crystal  symmetry  case  method  remark  result
PbTi2  Cmcm, #63  -  DFT (PBEsol)  -  formation energy -0.13 eV atom⁻¹
BiHfSb  Pma2, #28  2:2 superlattice  DFT (PBEsol)  -  mean atomic volume 25.0 Å³/atom
ordered NbCoSi0.5Ge0.5  P21/m, #11  2:2 superlattice  DFT (PBEsol)  -  formation energy -0.68 eV atom⁻¹
CoCu2Al2  Imm2  -  r2SCAN meta-GGA  -  formation energy -0.11 eV atom⁻¹
wurtzite GeC  P63mc  -  MACE-MPA-0 (machine-learned potential)  -  bulk modulus B 177 GPa
Mn2FeIr2CoAl2  P-4m2  -  r²SCAN+rVV10  doubtful: the cell's symmetry or starting geometry may have kept it from a lower structure  density of electronic states g(E) within roughly 0.4 eV on either side of the Fermi level 0.572 states/eV per atom; DOS spin polarization near E_F -1.69 %
BaCa2OSn  P4/mmm, #123  -  SG4  -  mean atomic volume 25.5 Å³/atom
SrH2S2  -  sheet, two layers, parallel, H over S  HSE06+D3  -  calculated E_g^dir 4.874 eV; binding energy per unit area between the two layers 0.189 J m-2
ordered Sr0.5Ca0.5NbO3  P4/mmm, #123  1:1 superlattice  HSE06 hybrid DFT  doubtful: it includes the strain energy of another functional's geometry  formation energy -2.82 eV atom⁻¹
CuHfRu2  P4/mmm, #123  -  r2SCAN meta-GGA  -  lattice parameter a 3.916 angstrom; unit-cell edge length c 3.800 angstrom; density ρ 12.66 g/cc; mean nearest-neighbor separation 2.728 angstrom; mean bond length at the Ru site for 12-fold coordination 2.742 angstrom
AsIrLaRuSi  P4mm, #99  2:2 superlattice  DFT (PBEsol)  -  optical reflectance for 589 nm light 45.94 %; real refractive index (589 nm) 3.538; extinction coefficient κ (λ = 589 nm) 2.363; real refractive index (193 nm) 2.152; extinction coefficient κ (λ = 193 nm) 2.129
AsCs2Cu3KP  R3m, #160  -  MACE-MPA-0 (machine-learned potential)  -  formation energy -0.24 eV atom⁻¹